First-principles data

Calculations on Br<sub>6</sub>HgInU [No. 163] with r²SCAN+U yield an electron mass (in the ab plane) of 13 m_e and an electron mass (along c) of 29 m_e.